Q: What does DFT (r2SCAN) give for CdHgTe2 (P-4m2) (remark: without LO-TO splitting)?
A: The highest-frequency Γ mode without LO–TO splitting is 143 1/cm.

Q: What does DFT (r2SCAN) give for Y2O3 (yttrium oxide) (P-421c) (biaxial ε_∥ = +0.8%, (110) plane)?
A: The ε_zz (z normal to the (110) plane) is -0.558 %.

Task: estimate the PBE+D3(BJ) result for ordered GaTe0.5Se0.5 (P-6m2) (under uniaxial strain of +1.6% in the [1-100] direction, other dimensions fixed).
Answer: lowest optical phonon frequency at Γ (imaginary shown as negative) 19.30 1/cm

Task: estimate the DFT (PBE) result for ScAl3O6 (Pm).
Answer: ρ_calc 3.432 g/cm3, average nearest-neighbour interatomic distance 1.844 angstrom, lattice parameter a 5.568 angstrom, cell parameter along the b axis 3.004 angstrom, unit cell dimension c 6.607 angstrom and conventional unit-cell parameter β 103.7 deg